Computed values

Task: estimate the PET-OMat-S (machine-learned potential) result for Ni-site Al in Ni₄P₄Ta₅ [P-1, #2] (1 in every 8 substituted).
Answer: substitution energy E_sub 1.0 eV